compound & space group & system & method & remark & result \\
\hline
ordered Sb2S1.5Se1.5 & - & free-standing 2D crystal, +2% biaxial strain in its plane & DFT (PBEsol) & doubtful & ionization potential 5.58 eV \\
LiAu2F4 & Fd-3m, #227 & - & SevenNet-l3i5 (machine-learned potential) & - & volume 15.8 Å³ per atom \\